First-principles data

Formula & System & Functional & Remark & IR intensity per cell with the field normal to the surface [km/mol] \\
\hline
H-terminated Si(100)-(2×1) (one H per dimer atom) & band of the antisymmetric Si-Cl stretch of Cl bonded to Si (one mode per cell) at the reacting site after the step Si-H* + Si(nPr)Cl3 → Si-Si(nPr)Cl2* + HCl, 1.2 nm² surface cell & DFT-PBEsol & not checked against measurements; the product may have lower forms & 3.1 \\
hydroxylated α-cristobalite SiO$_2$(101) (single silanols, 4.9 OH/nm²) & band of the bend of OH bonded to Si (2 modes per cell) at the reacting site after the step O-MoCl4* + H2O → O-MoCl3(OH)* + HCl (earlier: MoCl5 binds at O-H and loses Cl as HCl), 1.6 nm² surface cell & DFT-PBEsol & not checked against measurements; the product may have lower forms & 140 \\